| compound | space group | case | functional | remark | result |
|---|---|---|---|---|---|
| CuAl2 | I4/mcm | free-standing 1.7 nm thick (100) film, 17 atomic planes, both surfaces truncated at the Al plane 1.09 Å above the next Al plane, current in the [001] direction at 300 K | r²SCAN | not checked against measurements | ballistic conductance per unit width for a Fermi level shift of -0.2 eV 17.5 G₀/nm; ballistic conductance per unit width for a Fermi level shift of -0.1 eV 18.3 G₀/nm; ballistic conductance per unit width for a Fermi level shift of +0.1 eV 20.1 G₀/nm; ballistic conductance per unit width for a Fermi level shift of +0.2 eV 19.9 G₀/nm |
| aqueous reaction of HF2⁻ and NH4⁺ with Si(NH2)3-NH2 (a model cluster for Si3N4) that breaks the Si–N bond | - | 3 additional explicit water molecules, 1 M preassociated etchant, associative pathway | LC-ωPBE-D3(BJ)/SMD//B3LYP-D4 | this method missed its lab check | Gibbs free energy of the reactant complex relative to the separated reactants at 25 °C 5.1 kJ mol⁻¹; free energy of the Si–F bond-forming transition state TS1 relative to the isolated reactants at 25 °C 22.4 kJ mol⁻¹; Gibbs free energy of the first intermediate (adduct) relative to the separated reactants at 25 °C -31.5 kJ mol⁻¹; free energy of the hydrogen-transfer transition state TS2 with respect to the isolated reactants at 25 °C -20.3 kJ mol⁻¹; relative free energy at 25 °C of the adduct formed as the second intermediate, with the sum of the isolated reactants set to zero -37.4 kJ mol⁻¹; ΔG(separated reactants → Si-N cleavage TS3) at 25 °C -10.8 kJ mol⁻¹ |
| a-In2O3 | - | In atom (bonded to 5 O at 2.05 to 2.20 Å), defect-free quenched configuration #3 | HSE06 on r2SCAN geometries | such values missed their lab check, which had only other elements; a learned potential made the glass | QCC C_Q for In-115 -195 MHz |
| substitution equilibrium [Al(H2O)6]³⁺ + Br⁻ ⇄ [AlBr(H2O)5]²⁺ + H2O in aqueous medium | - | - | DLPNO-CCSD(T)/CBS//B3LYP-D4 plus ωB97M-V/SMD solvation with no outer waters | the same calculation in ωB97M-V/SMD missed its lab check; the method's mean absolute error on like measurements is 9.5 log units | decadic logarithm of the complexation constant at 25 °C 2.8 |